| crystal | case | functional | remark | result |
|---|---|---|---|---|
| Si-N scission by H3PO4 (aqueous, H-rich nitride or polysilazane cluster model SiH(NH2)2-NHSiH3) | 3 additional explicit water molecules, 1 M etchant, associative mechanism | LC-ωPBE-D3(BJ)/SMD//B3LYP-D4 | this method missed its lab check; probably overstates the barrier, as another protonated group would leave first; ωB97M-V's Si-N barriers are far below those from measured etch rates | Δ‡G at 25 °C (greatest increase from the reactants or any preceding local minimum) 23.7 kJ/mol; log10 of the Eyring rate constant per bond (s⁻¹) at 25 °C and 1 M etchant 8.6 |
| reaction of the F⁻ anion with GeCl(OH)2–OGeH3 (model compound for GeO2) that cleaves the Ge–O linkage in water | explicit solvation by 3 further H2O, 1 mol dm⁻³ etchant, associative mechanism as an alternative to the lowest route found | LC-ωPBE-D3(BJ)/SMD//B3LYP-D4 | this method missed its lab check | Δ‡G at 25 °C (greatest increase from the reactants or any preceding local minimum) 75.2 kJ/mol |
| aqueous reaction of NH3 with Si(NHSiH3)2F–NHSiH3 (a molecular model of silicon nitride) to cleave the Si–N linkage | explicit solvation by 3 further H2O, 1 mol dm⁻³ etchant, associative mechanism as an alternative to the lowest route found | ωB97M-V/C-PCM//B3LYP-D4 | this method missed its lab check; ωB97M-V's Si-N barriers are far below those from measured etch rates | Δ‡G at 25 °C (greatest increase from the reactants or any preceding local minimum) 78.1 kJ/mol |
| aqueous reaction in which the HO2⁻ anion oxidizes the silicon–germanium bond of the SiGe model cluster SiH2(OH)-Ge(SiH3)3 | microsolvated by 3 additional H2O, c(etchant) = 1 mol/L, oxidation in multiple steps | ωB97M-V/C-PCM//B3LYP-D4 | this method missed its lab check; ωB97M-V's barriers for Ge and SiGe are far above those from measured etch rates | Δ‡G at 25 °C (greatest increase from the reactants or any preceding local minimum) 29.6 kJ/mol; log10 of the Eyring rate constant per bond (s⁻¹) at 25 °C and 1 M etchant 7.6 |
| cleavage of the Sn–O bond by aqueous HF2⁻ in the Sn(OH)3-OSn(OH)3 cluster model of SnO2 | plus 3 explicit H2O, etchant conc. 1 M, route beginning with attachment of the incoming group to the metal | ωB97M-V/C-PCM//B3LYP-D4 | this method missed its lab check; the metal has fewer neighbors than in many solids, so may react far more easily than its film; the metal may hold too few waters; ωB97M-V's barriers on metals are below measured ones; forms with a further bridge, which can be much lower, were left out | Δ‡G at 25 °C (greatest increase from the reactants or any preceding local minimum) 53.8 kJ/mol; log10 of the Eyring rate constant per bond (s⁻¹) at 25 °C and 1 M etchant 3.4 |
| H3O⁺-assisted Si–O bond cleavage by HF in the low-k organosilicate cluster model Si(CH3)3-OSiH3 in aqueous solution | direct mechanism with no adduct intermediate, 3 additional explicit waters, preformed etchant complex at 1 mol/L | r2SCAN-D4/SMD//B3LYP-D4 | this method missed its lab check | Δ‡G at 25 °C (greatest increase from the reactants or any preceding local minimum) 85.5 kJ/mol; lg(k/s⁻¹) per bond from Eyring theory at 25 °C and c(preassociated etchant) = 1 mol/L -2.2 |
| aqueous cleavage of the Si-N bond of SiH-NH at a corner of the cage Si4(NH)6, whose other corners bear H (a cluster model of silicon nitride) by acid hydrolysis with H3O⁺ | 3 additional explicit water molecules, 1 M etchant, associative mechanism | ωB97M-V/C-PCM//B3LYP-D4 | this method missed its lab check; rough, as its top isn't a saddle; ωB97M-V's Si-N barriers are far below those from measured etch rates | Δ‡G at 25 °C (greatest increase from the reactants or any preceding local minimum) 12.9 kJ/mol; log10 of the Eyring rate constant per bond (s⁻¹) at 25 °C and 1 M etchant 10.5 |
| the aqueous cleavage of the Si-Br bond of Si(SiH3)3-Br (a cluster model of silicon after a halogen's etch) by NH3 | 3 further explicit waters, etchant at 1 mol/L, associative path | ωB97M-V/SMD//B3LYP-D4 | this method missed its lab check | Δ‡G at 25 °C (greatest increase from the reactants or any preceding local minimum) 40.5 kJ/mol; log10 of the Eyring rate constant per bond (s⁻¹) at 25 °C and 1 M etchant 5.7; dilute-limit log k at 25 °C (k = second-order Eyring rate constant per bond in M⁻¹ s⁻¹) 5.7 |
| aqueous cleavage of the Si-N bond of Si(SiH3)(NH2)2-NHSiH3 (a cluster model of silicon-rich nitride) by water | associative mechanism, in pure water, 3 extra water molecules treated explicitly | LC-ωPBE-D3(BJ)/SMD//B3LYP-D4 | this method missed its lab check; ωB97M-V's Si-N barriers are far below those from measured etch rates | Δ‡G at 25 °C (greatest increase from the reactants or any preceding local minimum) 69.5 kJ/mol; base-10 logarithm of the per-bond Eyring rate (s⁻¹) in neat water at 25 °C 0.6 |
| Si–N bond cleavage by aqueous H2PO4⁻ in the silicon nitride cluster model Si(OH)3-N(SiH3)2 | explicit solvation by 3 further H2O, 1 mol dm⁻³ etchant, associative mechanism as an alternative to the lowest route found | LC-ωPBE-D3(BJ)/SMD//B3LYP-D4 | this method missed its lab check; ωB97M-V's Si-N barriers are far below those from measured etch rates | Δ‡G at 25 °C (greatest increase from the reactants or any preceding local minimum) 63.1 kJ/mol |
| Ge-H scission by OH⁻ (aq., Ge(SiH3)F2-H cluster for SiGe) | explicit solvation by 3 further H2O, 1 mol dm⁻³ etchant, associative mechanism as an alternative to the lowest route found | ωB97M-V/SMD//B3LYP-D4 | this method missed its lab check; rough, as a constrained structure stands in for a saddle; ωB97M-V's barriers for Ge and SiGe are far above those from measured etch rates | Δ‡G at 25 °C (greatest increase from the reactants or any preceding local minimum) 137.8 kJ/mol |
| water attack on the SiN_x model cluster Si(NH2)2(OH)-NH2 in the aqueous phase with rupture of the Si–N bond | associative mechanism, in pure water, 3 extra water molecules treated explicitly | DLPNO-CCSD(T)/CBS//B3LYP-D4 plus ωB97M-V/SMD solvation | this method missed its lab check; ωB97M-V's Si-N barriers are far below those from measured etch rates | Δ‡G at 25 °C (greatest increase from the reactants or any preceding local minimum) 66.7 kJ/mol; base-10 logarithm of the per-bond Eyring rate (s⁻¹) in neat water at 25 °C 1.1 |
| aqueous GeH2(GeH3)-H + HF2⁻ reaction (Ge–H scission in a cluster model of Ge) | direct reaction in 1 M etchant without forming an adduct, 3 extra explicit solvent waters | ωB97M-V/SMD//B3LYP-D4 | this method missed its lab check; ωB97M-V's barriers for Ge and SiGe are far above those from measured etch rates | Δ‡G at 25 °C (greatest increase from the reactants or any preceding local minimum) 132.4 kJ/mol; log10 of the Eyring rate constant per bond (s⁻¹) at 25 °C and 1 M etchant -10.4; dilute-limit log k at 25 °C (k = second-order Eyring rate constant per bond in M⁻¹ s⁻¹) -10.4 |
| aqueous oxidation of the Si-Si bond of SiH(OSiH3)2-SiH3 (a cluster model of silicon's native oxide) by H2O2 | microsolvated by 3 additional H2O, c(etchant) = 1 mol/L, oxidation in multiple steps | ωB97M-V/SMD//B3LYP-D4 | this method missed its lab check | Δ‡G at 25 °C (greatest increase from the reactants or any preceding local minimum) 107.0 kJ/mol; log10 of the Eyring rate constant per bond (s⁻¹) at 25 °C and 1 M etchant -5.9; dilute-limit log k at 25 °C (k = second-order Eyring rate constant per bond in M⁻¹ s⁻¹) -5.9 |
| InCl2(H2O)-AsH2 + H2O2 reaction in water (In–As bond oxidation, cluster model of InAs) | alternative path (not the lowest found) via multi-step oxidation, 3 extra explicit waters, 1 M etchant | ωB97M-V/SMD//B3LYP-D4 | this method missed its lab check; rough, as a constrained structure stands in for a saddle; probably too high, as this functional overestimates saddles with a long O-O bond; the metal has fewer neighbors than in many solids, so may react far more easily than its film; the metal may hold too few waters; ωB97M-V's barriers on metals are below measured ones | Δ‡G at 25 °C (greatest increase from the reactants or any preceding local minimum) 126.4 kJ/mol |
| Si–C bond cleavage in SiF3-CH2SiH3 (SiC or SiCO cluster model) via acid hydrolysis with H3O⁺ in water | 3 additional explicit water molecules, 1 M etchant, associative mechanism | DLPNO-CCSD(T)/CBS//B3LYP-D4 plus ωB97M-V/SMD solvation | this method missed its lab check; probably too high, as the hydronium must stay beside the bond | Δ‡G at 25 °C (greatest increase from the reactants or any preceding local minimum) 196.1 kJ/mol; log10 of the Eyring rate constant per bond (s⁻¹) at 25 °C and 1 M etchant -21.6 |